formula; symmetry; theory; net spin moment [Bohr magnetons per atom]
Ca2NiSi2; C2/m, no. 12; PBE; 0.00
EuRhAsH; P4/nmm, no. 129; r2SCAN; 0.00
tetragonal perovskite BaTiO3; -; r²SCAN+rVV10; 0.00
Ba2Pb; Pnma, no. 62; r²SCAN+rVV10; 0.00
BeMnCl4; I-4, no. 82; r²SCAN+U; 0.00
LaCrIrO6; P312; r²SCAN+U; 0.00
PdSc2O2S2; C2/m, no. 12; r2SCAN; 0.00
Cr2ReOsB2; Fmm2, no. 42; r2SCAN; 0.00